Calculated properties

Within r2SCAN on r2SCAN+rVV10 geometries, a surface Rh atom (bonded to 9 Rh, and to C and Al of the adsorbate; 0.2 Å above the adsorbate-free surface's top heavy atom; one of 2 alike) beside intact adsorbed AlHMe2 on uncovered (111) face of rhodium (coverage 1.01 per nm²) (remark: at best metastable, as a reacted form is lower) is found to have a ground-state Bader charge of Rh of -0.18 e and a Bader atomic charge q(Rh) in the core-hole final state, hole charge counted of -0.25 e.
Within r²SCAN, Rh_W substitutional defect in amorphous W36Si14N50 (mean over sites) (remark: a learned potential made the glass) is found to have a Bader effective charge of Rh, positive for electron loss of -0.11 e, a Bader atomic volume of Rh of 16.3 Å3, a Rh magnetic moment of 0.0 μB and a nearest-neighbor distance of Rh of 2.14 Å.
Within r²SCAN, Rh replacing Ru at the I1 fault, (0001) plane, in Ru (ruthenium metal) (space group No. 194) is found to have a net atomic charge of Rh from Bader analysis, site nearest the fault plane of -0.23 e, a distance between rhodium and its closest atom, for Rh on the site nearest the fault plane of 2.678 Å, a Q_Bader(Rh), far from the fault of -0.22 e, a dNN(Rh) far from the fault of 2.648 Å and a V_rel (far from the fault) of 0.2 Å3.
Within r²SCAN, interstitial Rh in amorphous HfSiO4 (charge +3, mean over cells' lowest sites) (remark: a learned potential made the glass) is found to have a Bader effective charge of Rh, positive for electron loss of 1.38 e and a M_tot of 0 μB.
Rh substituting for Au at the unstable stacking fault for 1/6[11-2] slip on (111) in Au (gold) (space group No. 225) was studied in r²SCAN, where its net atomic charge of Rh from Bader analysis, site nearest the fault plane equals 0.14 e, its distance between rhodium and its closest atom, for Rh on the site nearest the fault plane equals 2.816 Å, its Q_Bader(Rh), far from the fault equals 0.14 e, its dNN(Rh) far from the fault equals 2.876 Å and its V_rel (far from the fault) equals -4.1 Å3.
isolated rhodium atom on a free-standing hexagonal BN monolayer with a quadruple vacancy, formed by removing one N atom and the three atoms bonded to it (where it lands) was studied in r2SCAN+rVV10, where its Bader effective charge of Rh, positive for electron loss equals 1.00 e, its m_Hirshfeld(Rh) equals 1.30 μB, its M_tot equals 3 μB, its d_min(Rh–N) equals 1.84 Å and its d_min(Rh–B) equals 2.46 Å.
Rh_W substitutional defect in amorphous W64B20N16 (mean over sites) was studied in r²SCAN (remark: a learned potential made the glass), where its Bader effective charge of Rh, positive for electron loss equals -0.43 e, its Bader atomic volume of Rh equals 15.1 Å3, its Rh magnetic moment equals 0.0 μB and its nearest-neighbor distance of Rh equals 2.15 Å.
interstitial Rh in amorphous Ni60Nb40 (relaxed from the largest voids, mean over sites) was studied in r²SCAN (remark: a learned potential made the glass), where its Bader effective charge of Rh at its stable site, positive for electron loss equals -0.97 e, its Rh Bader volume at the local minimum equals 16.9 Å3, its magnetic moment of Rh at its equilibrium site equals 0.0 μB and its distance from Rh to its nearest neighbor at rest equals 2.43 Å.
interstitial Rh in amorphous Ta40W35Si25 (relaxed from the largest voids, mean over sites) was studied in r²SCAN (remark: a learned potential made the glass), where its net atomic charge of Rh from Bader analysis, saddle point of the easiest hop equals -1.37 e, its V_Bader(Rh) at the lowest-barrier saddle point equals 18.1 Å3, its magnetic moment of Rh at the saddle point of the lowest-barrier hop equals 0.0 μB and its nearest-neighbor distance of Rh at the saddle point of the lowest-barrier hop equals 2.31 Å.
Rh_Ta substitutional defect in amorphous Ta50C25N25 (mean over sites) was studied in r²SCAN (remark: a learned potential made the glass), where its Bader effective charge of Rh, positive for electron loss equals -0.23 e, its Bader atomic volume of Rh equals 16.9 Å3, its Rh magnetic moment equals 0.0 μB and its nearest-neighbor distance of Rh equals 2.04 Å.
interstitial Rh in amorphous Si3N4 (charge +1, mean over cells' lowest sites) was studied in r²SCAN (remark: a learned potential made the glass; the guest binds to a flaw of the glass in some cells), where its Bader effective charge of Rh, positive for electron loss equals 0.22 e and its M_tot equals 0 μB.
Within r²SCAN, an extra Rh atom in amorphous Ta50Si20N30 (relaxed from the largest voids, mean over sites) (remark: a learned potential made the glass) is found to have a net atomic charge of Rh from Bader analysis, saddle point of the easiest hop of -1.08 e, a V_Bader(Rh) at the lowest-barrier saddle point of 19.0 Å3, a magnetic moment of Rh at the saddle point of the lowest-barrier hop of 0.0 μB and a nearest-neighbor distance of Rh at the saddle point of the lowest-barrier hop of 2.20 Å.
Within r2SCAN+rVV10, one Rh atom on suspended single-layer 1H-MoSe2 with one O substituting for Se on the upper side (where it lands from below) is found to have a Bader effective charge of Rh, positive for electron loss of 0.09 e, a m_Hirshfeld(Rh) of 0.63 μB, a M_tot of 1 μB, a d_min(Rh–Se) of 2.35 Å and a d_min(Rh–Mo) of 2.79 Å.
interstitial Rh in amorphous WN (relaxed from the largest voids, mean over sites) was studied in r²SCAN (remark: a learned potential made the glass), where its Bader effective charge of Rh at its stable site, positive for electron loss equals -0.07 e, its Rh Bader volume at the local minimum equals 15.5 Å3, its magnetic moment of Rh at its equilibrium site equals 0.0 μB and its distance from Rh to its nearest neighbor at rest equals 2.09 Å.
Within r²SCAN, an extra Rh atom in amorphous Ta4N5 (relaxed from the largest voids, mean over sites) (remark: a learned potential made the glass) is found to have a net atomic charge of Rh from Bader analysis, saddle point of the easiest hop of -0.30 e, a V_Bader(Rh) at the lowest-barrier saddle point of 18.5 Å3, a magnetic moment of Rh at the saddle point of the lowest-barrier hop of 0.0 μB and a nearest-neighbor distance of Rh at the saddle point of the lowest-barrier hop of 2.20 Å.
an extra Rh atom in hydrogenated amorphous silicon nitride (SiN:H) with 20% H (charge +1, mean over cells) was studied in r²SCAN (remark: the glass is a bond-switching model; a saddle is unconfirmed), where its Bader charge of Rh at the migration saddle point equals 0.20 e, its net spin moment at the migration saddle point equals 0 μB, its closest-atom distance from Rh in the transition-state configuration for migration equals 1.90 Å and its strain energy of the glass at the transition state of migration equals 2.40 eV.